Simulation summary

Formula & Symmetry & Functional & Result & measured \\
\hline
Hf3SnSe8 & P-3m1 & r²SCAN+D3(BJ) & crystal density 6.933 g/cm3; mean nearest-neighbour distance 2.677 Å; length of lattice vector a 7.569 Å; c-axis length 6.208 Å; mean Sn–neighbor distance (6 nearest neighbors) 2.713 Å; mean Hf–neighbor distance (6 nearest neighbors) 2.675 Å & - \\
Pb3Be2S3Se2 & R-3m & r2SCAN meta-GGA & crystal density 6.925 g/cm3; mean nearest-neighbour distance 2.687 Å; length of lattice vector a 3.837 Å; c-axis length 50.42 Å; average Be-site bond length (6 nearest neighbors) 2.535 Å & - \\
AlGaN2 & Pmn21 & r2SCAN meta-GGA & crystal density 4.748 g/cm3; mean nearest-neighbour distance 1.899 Å; length of lattice vector a 3.145 Å; unit-cell edge length b 5.449 Å; c-axis length 5.090 Å; average Ga-site bond length (4 nearest neighbors) 1.947 Å & - \\
RbKSe & P4/nmm & HSE06 hybrid DFT & crystal density 2.982 g/cm3; mean nearest-neighbour distance 3.304 Å; length of lattice vector a 5.163 Å; c-axis length 8.504 Å; average K-site bond length (4 nearest neighbors) 3.265 Å & - \\
SiSH2 & Cm & rVV10 & crystal density 1.452 g/cm3; mean nearest-neighbour distance 1.547 Å; length of lattice vector a 5.802 Å; unit-cell edge length b 3.349 Å; cell angle beta (conventional cell) 106.9 °; average Si-site bond length (3 nearest neighbors) 2.344 Å & - \\
ZrSi & Fm-3m & r2SCAN meta-GGA & crystal density 5.025 g/cm3; mean nearest-neighbour distance 2.701 Å; length of lattice vector a 5.403 Å; smallest separation between any zirconium atom and another atom 2.701 Å & ZrSi (B27 orthorhombic, Pnma): density = 5.56 g/cm³ \\
MoVIr2 & P4/mmm & r2SCAN meta-GGA & crystal density 15.54 g/cm3; mean nearest-neighbour distance 2.680 Å; length of lattice vector a 2.741 Å; c-axis length 7.558 Å; average Mo-site bond length (12 nearest neighbors) 2.750 Å & - \\
AgGeP & R3m & HSE06 hybrid DFT & crystal density 5.225 g/cm3; mean nearest-neighbour distance 2.371 Å; length of lattice vector a 3.590 Å; c-axis length 18.07 Å; average Ge-site bond length (4 nearest neighbors) 2.385 Å & - \\
ZnV5 & Cmmm & r2SCAN meta-GGA & crystal density 6.652 g/cm3; mean nearest-neighbour distance 2.496 Å; length of lattice vector a 4.322 Å; unit-cell edge length b 12.12 Å; c-axis length 3.050 Å; average Zn-site bond length (14 nearest neighbors) 2.782 Å & - \\
Nb2ZrC2 & R-3m & r2SCAN meta-GGA & crystal density 7.297 g/cm3; mean nearest-neighbour distance 2.217 Å; length of lattice vector a 3.209 Å; c-axis length 23.04 Å; average Zr-site bond length (6 nearest neighbors) 2.351 Å & - \\
B2PN & P-4m2 & r2SCAN meta-GGA & crystal density 3.175 g/cm3; mean nearest-neighbour distance 1.738 Å; length of lattice vector a 2.902 Å; c-axis length 4.136 Å; average N-site bond length (4 nearest neighbors) 1.688 Å & - \\
InSn2Au & I-4m2 & r2SCAN meta-GGA & crystal density 9.496 g/cm3; mean nearest-neighbour distance 3.191 Å; length of lattice vector a 4.740 Å; c-axis length 8.548 Å; average Sn-site bond length (12 nearest neighbors) 3.245 Å & - \\